First-principles data

[HSEsol] tetragonal CaNi4Sn2 (space group I4/mcm, #140), (101) surface, 13.6 Å thick: electronic DOS in a window of about ±0.2 eV centered on the Fermi energy = 0.378 states/eV per atom
[hybrid DFT (HSE06)] tetragonal MnAg3S4 (space group I-42m, #121), (100) surface, 8.4 Å thick: WF = 6.1 eV
[HSE06+D3] rhombohedral ordered In0.5Ga0.5S0.5Te0.5 (space group R3m, #160): calculated minimum direct band gap = 1.430 eV, m_h* (harmonic average over directions) = 0.351 mₑ
[DFT (r2SCAN)] Na2ScAgCl6 (space group R3), neutral Na vacancy (site 2 of 2), 30-atom cell: mean radial displacement of the defect's first coordination shell (positive outward) = 0.030 Å, largest atomic shift in the host crystal = 0.156 Å
[HSE03] hexagonal TiCu2Al (space group P63/mmc, #194), neutral Cu vacancy (V_{Cu}), 32-atom supercell: electronic DOS in a window of about ±0.4 eV centered on the Fermi energy = 0.399 states/eV per atom
[MACE-MPA-0+D3(BJ) (machine-learned potential)] ZrS2I2 (space group C2/m), neutral I-on-S antisite (site 1 of 2), 30-atom cell, from the pure elements: energy of formation = 0.4 eV
[HSE12] monoclinic Ba2Sn3O8 (space group C2/m, #12), (110) surface, 5.7 Å thick: EA = 2.1 eV
[AK13] monoclinic ordered Al0.8Ga0.2P0.6As0.4 (space group Cm, #8), neutral As vacancy (V_{As}) (next to 3 Al and 1 Ga), 30-atom supercell: net spin magnetic moment per cell = 1.002 Bohr magnetons, largest single-site spin moment (m_max) = 0.288 Bohr magnetons
[DFT (r2SCAN)] cubic Ta12IrRh3 (space group Fm-3, #202): electronic DOS in a window of about ±0.4 eV centered on the Fermi energy = 0.560 states/eV per atom, mixing enthalpy with respect to Pm-3n Ta3Ir and Pm-3n Ta3Rh = 0.311 meV/atom
[DFT (PBEsol)] CdZnO2 (space group P3m1), neutral Cd vacancy (site 1 of 3), 36-atom cell, from the pure elements: energy of formation = 4.6 eV
[mTASK] tetragonal Na2PdH4 (space group I4/mmm, #139), (101) surface, 12.3 Å thick: EA = 0.5 eV
[vdW-DF2] zirconium trisulfide, 2D slab: EA = 5.1 eV
[DFT (PBEsol)] NaMgSb (space group P4/nmm), (101) surface, 11.8 Å film: calculated band gap = 0.5 eV
[hybrid DFT (HSE06)] BaY3Ru, (001)-oriented slab, thickness ≈ 13 Å, indices referred to the ordered cell, Sr substituted for the outermost Ba: calculated band gap = 0.0 eV
[DFT (PBEsol)] YNbN2 (space group Pnma), (010) surface, 4.9 Å film: WF = 3.3 eV
[DFT (r2SCAN)] cubic Mn2CoGa (space group F-43m, #216), Ti atom occupying a Co lattice site (Ti_{Co}), on 1 of 8 sublattice sites (remark: doubtful): electronic DOS in a window of about ±0.4 eV centered on the Fermi energy = 0.563 states/eV per atom, near-E_F spin polarization = -16.96 %, net spin magnetic moment per cell = 60.18 Bohr magnetons, largest single-site spin moment (m_max) = 3.648 Bohr magnetons
[DFT-LDA] Zr2Sn (space group P63/mmc), (11-20) surface, 10.0 Å film: WF = 4.4 eV
[MACE-MPA-0 (machine-learned potential)] TiAg3Zn12 (space group P4/mmm), neutral Zn vacancy (site 1 of 5), 32-atom cell, from the pure elements: energy of formation = 1.4 eV
[r2SCAN+rVV10] tetragonal TiIrPt2 (space group P4/mmm, #123), Ag atom occupying a Pt lattice site (Ag_{Pt}), on 1 of 16 sublattice sites: substitution energy = 1.6 eV
[DFT (r2SCAN)] cubic TiRuNiAl (space group F-43m, #216), neutral Al-on-Ti antisite defect (Al_{Ti}), supercell size: 32 atoms, reference: pure elements: energy of formation = 0.0 eV
[PBEsol+SOC] triclinic Mn2CuAs2O8 (space group P-1, #2) (remark: doubtful: the moment doesn't fit the electron count, so bands are partly filled on this k-mesh): largest single-site spin moment (m_max) = 4.369 Bohr magnetons, maximum absolute local orbital moment = 0.074 Bohr magnetons
[DFT (r2SCAN)] tetragonal HfRhCoIn (space group I-4m2, #119), Ni atom occupying a Co lattice site (Ni_{Co}), on 1 of 8 sublattice sites: electronic DOS in a window of about ±0.4 eV centered on the Fermi energy = 0.368 states/eV per atom, near-E_F spin polarization = 14.62 %, net spin magnetic moment per cell = 0.377 Bohr magnetons, largest single-site spin moment (m_max) = 1.593 Bohr magnetons
[PET-MAD-S 1.6 (machine-learned potential)] monoclinic WTi3Mo2C6 (space group C2/m, #12), neutral Ti vacancy (V_{Ti}) (site 2 of 2), supercell size: 36 atoms, reference: pure elements: energy of formation = 4.8 eV
[hybrid DFT (HSE06)] orthorhombic NbW2Mo3 (space group Cmmm, #65), (010) surface, 19.0 Å thick: electronic DOS in a window of about ±0.2 eV centered on the Fermi energy = 0.632 states/eV per atom
[DFT (r2SCAN)] Sc3CuAg2Se6 (space group P-31m): density = 5.844 g cm⁻³, average nearest-neighbor distance ⟨d_NN⟩ = 2.726 Å, lattice parameter a = 6.721 Å, c-axis length = 6.450 Å, avg. distance from Cu to its 6 NNs = 2.758 Å, avg. distance from Ag to its 6 NNs = 2.813 Å
[hybrid DFT (HSE06)] orthorhombic copper cadmium tin sulfide (space group Pmn21, #31), Br atom occupying a S lattice site (Br_{S}) (site 1 of 3), on 1 of 16 sublattice sites: calculated HOMO-LUMO gap = 0.428 eV, net spin magnetic moment per cell = 1 Bohr magnetons, largest single-site spin moment (m_max) = 0.183 Bohr magnetons
[HISS] orthorhombic Mg3S2Se (space group Immm, #71), (010) surface, 13.2 Å thick: ionization potential = 5.9 eV
[DFT (r2SCAN)] BeY3CrS7 (space group P63) (remark: not the ground state): lattice parameter a = 9.579 Å, c-axis length = 6.048 Å
[DD-r2SCANH] trigonal ordered Mg0.375Cd0.25Zn0.375O (space group P3m1, #156): calculated largest energy gap near the Fermi level = 3.160 eV, calculated HOMO-LUMO gap = 3.160 eV
[hybrid DFT (HSE06)] rhombohedral Fe2TlSnO6 (space group R3, #146), As atom occupying a Sn lattice site (As_{Sn}), on 1 of 4 sublattice sites: largest single-site spin moment (m_max) = 4.089 Bohr magnetons
[AM05] ordered Ba0.5Sr0.5CuSi, (11-20)-oriented slab, thickness of about 8 Å, with substitution of the outermost Ba by Cs: electronic DOS in a window of about ±0.2 eV centered on the Fermi energy = 0.802 states/eV per atom
[DFT (r2SCAN)] orthorhombic Ag2SnTe3 (space group Fdd2, #43), Cl atom occupying a Te lattice site (Cl_{Te}) (site 1 of 3), on 1 of 12 sublattice sites: calculated largest energy gap near the Fermi level = 0.630 eV, calculated HOMO-LUMO gap = 0.000 eV [measured: undoped Ag2SnTe3 (phase not stated): band gap 0.08 eV (electrical)]